formula & space group & case & method & remark & substitution energy [eV] \\
\hline
Ir$_{5}$Al$_{6}$ & #12 & Sn-for-Al substitution (Sn$_{Al}$) (12-fold site), substitution level 1/18 & DFT-PBEsol & - & 1.62 \\
La$_{2}$CuSbS$_{5}$ & #46 & Bi-for-Sb substitution (Bi$_{Sb}$), substitution level 1/4 & r2SCAN+SOC & doubtful: it includes the strain energy of another functional's geometry & 0.22 \\
α-Zn$_{3}$V$_{2}$O$_{8}$ & - & Te-for-Zn substitution (Te$_{Zn}$) (site 1 of 2), substitution level 1/6 & DFT-r2SCAN & doubtful & 4.97 \\
Sc$_{2}$C & #164 & Co-for-Sc substitution (Co$_{Sc}$), substitution level 1/18 & r2SCAN+rVV10 & - & 1.97 \\
Pd$_{2}$AgSn$_{4}$ & #166 & As-for-Sn substitution (As$_{Sn}$) (10-fold site), substitution level 1/16 & DFT-r2SCAN & - & 0.34 \\
Ba2BiTaO6 & R-3 & W substituting for Ba, 1 in 6 & vdW-DF-cx & doubtful: it includes the strain energy of another functional's geometry & 7.36 \\
cubic perovskite caesium cadmium fluoride & Pm-3m & Mg at the Cd position (Mg$_\text{Cd}$), site fraction 1/7 & BEEF-vdW & doubtful: it includes the strain energy of another functional's geometry & -3.69 \\
Ta$_{3}$MoN$_{4}$ & #10 & B-for-N substitution (B$_{N}$) (next to 1 Mo and 5 Ta), substitution level 1/16 & DFT-HSE06 & doubtful: it includes the strain energy of another functional's geometry & 1.63 \\
Sc$_{3}$Rh$_{2}$In$_{3}$ & #189 & Ir-for-Rh substitution (Ir$_{Rh}$), substitution level 1/6 & DFT-PBEsol & - & 0.05 \\
wolframite-type InTaO$_{4}$ & - & Si-for-O substitution (Si$_{O}$) (next to 1 In and 2 Ta), substitution level 1/16 & DFT-PBEsol & - & 7.35 \\
TiV$_{3}$C$_{2}$P$_{2}$ & #156 & Se-for-P substitution (Se$_{P}$) (next to 3 Ti and 3 V), substitution level 1/8 & rev-vdW-DF2 & doubtful: it includes the strain energy of another functional's geometry & 0.46 \\
InB$_{2}$P$_{2}$As & #156 & Ge-for-As substitution (Ge$_{As}$), substitution level 1/4 & DFT-HSE06 & - & 0.35 \\
In$_{6}$NP$_{5}$ & #156 & Si-for-N substitution (Si$_{N}$), substitution level 1/4 & MS1 & doubtful: it includes the strain energy of another functional's geometry & -0.11 \\
rhombohedral KNbO3 & R3m & Ta substituting for K, 1 in 7 & DFT-PBEsol & - & 2.82 \\
cubic BaFeO$_{3}$ & #221 & In-for-Fe substitution (In$_{Fe}$), substitution level 1/8 & DFT-r2SCAN & - & -0.08 \\
Pt$_{2}$Bi$_{3}$Te & #147 & Pb-for-Pt substitution (Pb$_{Pt}$) (next to 6 Bi), substitution level 1/12 & rev-vdW-DF2 & doubtful: it includes the strain energy of another functional's geometry & 1.44 \\